Calculated properties

According to HSEsol, BeHg<sub>3</sub>Te<sub>5</sub>Zn [P1] (remark: doubtful: it includes the strain energy of another functional's geometry) has an energy relative to the composition-weighted average of BeZn<sub>4</sub>Te<sub>5</sub> and BeHg<sub>4</sub>Te<sub>5</sub> in their I-4 forms of 1.682 meV per atom.